SOGGA predicts that a (100) slab of Pd₃Se₂ (No. 63) (film 5.4 angstroms in thickness) (remark: doubtful: it includes the strain energy of another functional's geometry) has a surface energy γ of 0.72 J/m².
MACE-MPA-0 (machine-learned potential) gives a (112̄0) slab of BaGeO₆Os (No. 149) (film 5.2 angstroms in thickness) a surface energy γ of 0.41 J/m².
vdW-DF-cx gives the (010) surface of ZnSnPSb (Cc) (12.7 Å film) (remark: doubtful: it includes the strain energy of another functional's geometry) a surface energy γ of 0.69 J/m².
r2SCAN meta-GGA predicts that the (100) surface of IrGe (Pnma) (8.3 Å film) has a surface energy γ of 2.27 J/m².
HSE06 hybrid DFT predicts that a (100) slab of Br₂Cl₄Cs₂Hf (No. 12) (film 12.7 angstroms in thickness) has a surface energy γ of 0.08 J/m².
r2SCAN meta-GGA gives a (110) slab of Al₃Ni₄Zn (No. 123) (film 8.1 angstroms in thickness) a surface energy γ of 1.75 J/m².
optPBE-vdW gives the (110) surface of Co2ZnSi (P4/mmm) (7.6 Å film) (remark: doubtful: it includes the strain energy of another functional's geometry) a surface energy γ of 1.79 J/m².
r2SCAN meta-GGA predicts that a (001) slab of AsPRh (No. 4) (film 13.7 angstroms in thickness) has a surface energy γ of 1.19 J/m².
DFT (PBEsol) predicts that the (110) surface of LiMgN (F-43m) (3.5 Å film) has a surface energy γ of 1.20 J/m².
DFT-LDA predicts that the (010) surface of Nb2W2Mo (Fmm2) (9.0 Å film) (remark: doubtful: it includes the strain energy of another functional's geometry) has a surface energy γ of 3.26 J/m².
HISS predicts that a (100) slab of SiTi₅ (No. 65) (film 3.9 angstroms in thickness) (remark: doubtful: it includes the strain energy of another functional's geometry) has a surface energy γ of 1.84 J/m².
TM gives a (100) slab of GaRhRuTa (No. 119) (film 6.2 angstroms in thickness) (remark: doubtful: it includes the strain energy of another functional's geometry) a surface energy γ of 2.89 J/m².
HSE06 hybrid DFT predicts that a (100) slab of C₄Mo₃W (No. 31) (film 7.2 angstroms in thickness) (remark: doubtful: it includes the strain energy of another functional's geometry) has a surface energy γ of 3.88 J/m².
DFT (PBEsol) gives a (001) slab of Ba₂GeO₄ (No. 139) (film 6.5 angstroms in thickness) a surface energy γ of 0.36 J/m².
r2SCAN+D4 gives a (112̄0) slab of AlCdSbSe (No. 160) (film 19.5 angstroms in thickness) a surface energy γ of 0.57 J/m².
PET-MAD-S 1.6 (machine-learned potential) gives a (0001) slab of Ta₃W (No. 166) (film 3.8 angstroms in thickness) a surface energy γ of 3.03 J/m².
HSE06 hybrid DFT gives a (100) slab of O₄TaY (No. 31) (film 8.9 angstroms in thickness) a surface energy γ of 1.03 J/m².
HSE06 hybrid DFT gives a (101̄0) slab of N₂TaY (No. 166) (film 5.6 angstroms in thickness) (remark: doubtful: it includes the strain energy of another functional's geometry) a surface energy γ of 2.11 J/m².
r2SCAN meta-GGA gives a (001) slab of Al₁₂Ni (No. 204) (film 11.2 angstroms in thickness) a surface energy γ of 1.01 J/m².
HISS predicts that a (110) slab of C₃Cr₂Ta₂ (No. 12) (film 8.6 angstroms in thickness) (remark: doubtful: it includes the strain energy of another functional's geometry) has a surface energy γ of 3.45 J/m².
r2SCAN meta-GGA predicts that the (11-20) surface of TlCdSbCl6 (P312) (13.7 Å film) has a surface energy γ of 0.13 J/m².
CHGNet 0.3.0 (machine-learned potential) gives the (110) surface of Cs2RbFeF6 (Fm-3m) (13.0 Å film) a surface energy γ of 0.23 J/m².
r2SCAN meta-GGA predicts that a (100) slab of CoSe₂ (No. 12) (film 8.8 angstroms in thickness) has a surface energy γ of 0.62 J/m².
r2SCAN meta-GGA gives a (010) slab of IrLa₂MgO₆ (No. 14) (film 11.2 angstroms in thickness) a surface energy γ of 1.47 J/m².